Calculated properties

ωB97M(2)//PBE0-D3(BJ) run on the gas-phase reaction Si(OH)3 → Si(OH)2 + OH (remark: not checked against measurements) finished: bond dissociation enthalpy (BDE) at 298 K = 322.1 kJ/mol
r2SCAN+rVV10//rev-vdW-DF2 run on the sublimation 1/2 Al2(C5H9O2)2(Et)4(s) → AlC9H19O2(g) (C5H9O2 has SMILES [O-]CC1CCCO1), molecular crystal, space group P21/c, 4 formula units per primitive cell (remark: the same calculation in rev-vdW-DF2 missed its lab check on differences between like compounds) finished: electronic sublimation energy (no vibrational corrections) = 160.8 kJ/mol, sublimation enthalpy at 298 K from the static energy with a −2RT correction = 155.9 kJ/mol
HSE06 on r2SCAN geometries run on cubic Ge (germanium) in Fd-3m, full screw dislocation, Burgers vector 1/2⟨110⟩, line along ⟨110⟩, core structure: glide set, reconstructed with a double period, dipole array with cores 20 Å apart (remark: not checked against measurements) finished: dislocation line energy (core + elastic) = 0.810 eV/Å
LAK run on theta-copper dialuminide, DFT-r2SCAN optimised crystal structure finished: ρ₀λ product along a (constant mean free path approximation) = 8.56 ×10⁻¹⁶ Ω m², product of bulk resistivity and electron mean free path for current along c, with constant mean free path = 7.02 ×10⁻¹⁶ Ω m², resistivity times electron mean free path (same λ for all states, from the directional mean of the conductivity) = 7.98 ×10⁻¹⁶ Ω m²
rev-vdW-DF2//r2SCAN+rVV10 run on pristine W(110), reaction [C5H7O2]* + MoO2Cl2 → Cl* + [C5H7O2]MoO2Cl* at a full inhibitor layer of acetylacetone (enol) (bound by Hacac → C5H7O2* + ½ H2; 2.7 per nm²), cell footprint 1.48 nm² (remark: not checked against measurements) finished: reaction energy to the adsorbed products, relative to the separated reactants = -0.06 eV
r2SCAN on HSE06 geometries run on alpha-quartz SiO2 in P3221, interstitial F, charge 0, spin 1/2, about C1 symmetry, nucleus: Si with 1 F at 1.62 Å and 4 O at 1.62 to 2.04 Å, 2.04 Å from the atom with the most spin finished: atomic spin population (Voronoi partitioning) = -0.009 electrons
RPBE at r2SCAN's lattice run on ZnO (zinc oxide), vacancy–N defect pair (Va_{O}–N_{O}), Cs-symmetric defect, net charge -1 finished: average N–Zn bond length over 4 bonds to the defect N = 1.920 angstrom
ωB97X-D3(BJ) run on reactant-side complex in the gas-phase protolytic ligand exchange MoF6 + (CH3)2NNH2 → Mo(CH3N(CH3)NH)F5 + HF, spin-zero state finished: Mo–F distance (bond broken in the reaction) = 1.86 angstrom, Mayer bond order for the molybdenum–fluorine bond that undergoes cleavage in the reaction = 0.89, H–N distance (bond broken in the reaction) = 1.02 angstrom, Mayer bond order for the hydrogen–nitrogen bond that undergoes cleavage in the reaction = 0.98, separation of the molybdenum and nitrogen atoms between which the reaction forms a bond = 2.41 angstrom, Mo-N MBO (bond formed on reaction) = 0.58